Computed values

Pd8PtAl2 in C2/m by r2SCAN meta-GGA → Re ε_r at 633 nm wavelength -11, imaginary part of the dielectric function at 633 nm 23
Cs3In2Br7 in I4/mmm by r2SCAN+rVV10 → Re ε_r at 633 nm wavelength 2.1, imaginary part of the dielectric function at 633 nm 0.07
Ca2NiSi2 in C2/m by r2SCAN meta-GGA → Re ε_r at 633 nm wavelength 5.2, imaginary part of the dielectric function at 633 nm 14
Zr2NbRh5 in Pbam by r2SCAN meta-GGA → Re ε_r at 633 nm wavelength 7.3, imaginary part of the dielectric function at 633 nm 25
CaLa3Fe in Pm-3m by r2SCAN meta-GGA → Re ε_r at 633 nm wavelength -4.9, imaginary part of the dielectric function at 633 nm 20
Sr2MgAg3 in Cm by r2SCAN meta-GGA → Re ε_r at 633 nm wavelength -13, imaginary part of the dielectric function at 633 nm 13
La2Rh2H5 in Imma by r2SCAN meta-GGA → Re ε_r at 633 nm wavelength -0.34, imaginary part of the dielectric function at 633 nm 6.4
Zn2InAs2 in P-3m1 by r2SCAN meta-GGA → Re ε_r at 633 nm wavelength 11, imaginary part of the dielectric function at 633 nm 22
Rh3Si2 in P-3m1 by r2SCAN meta-GGA → Re ε_r at 633 nm wavelength 1.2, imaginary part of the dielectric function at 633 nm 19
HfNiIr2 in P4/mmm by r2SCAN meta-GGA → Re ε_r at 633 nm wavelength 5.9, imaginary part of the dielectric function at 633 nm 18
Ca2YPt9 in R-3m by r2SCAN meta-GGA → Re ε_r at 633 nm wavelength -9.3, imaginary part of the dielectric function at 633 nm 22
Pd12Sn3As in P4/mmm by r2SCAN meta-GGA → Re ε_r at 633 nm wavelength -8.1, imaginary part of the dielectric function at 633 nm 35
La3Ag2In7 in R-3m by r2SCAN meta-GGA → Re ε_r at 633 nm wavelength -3.1, imaginary part of the dielectric function at 633 nm 28
antiperovskite La3InO in Pm-3m by r2SCAN+rVV10 → Re ε_r at 633 nm wavelength -8.5, imaginary part of the dielectric function at 633 nm 19
BaMgPt2Ga2 in P-3m1 by r2SCAN meta-GGA → Re ε_r at 633 nm wavelength -2.5, imaginary part of the dielectric function at 633 nm 11
V5Ru2 in C2/m by r2SCAN meta-GGA → Re ε_r at 633 nm wavelength 5.6, imaginary part of the dielectric function at 633 nm 34